Fe1 Mn2 Si1 in No. 216
functional: PBEsol+SOC
remark: not the ground state; doubtful
density of states within about 0.2 eV of the Fermi level: 0.462 states/eV per atom
largest spin moment on one atom: 2.648 μB
largest orbital moment on one atom, in size: 0.014 μB

Au2HPS4 in P1, +3% biaxial strain in the (001) plane
functional: SOGGA11-X
theoretical band gap: 4.94 eV

ZnPbPAs in R3m, on the lattice of ZnSnPAs
functional: HSE06
density of states within about 0.2 eV of the Fermi level: 0.012 states/eV per atom

tungsten diarsenide in No. 12, (010) in-plane biaxial strain of +2.4%
functional: r2SCAN
remark: without LO-TO splitting
top optical phonon: 262 cm-1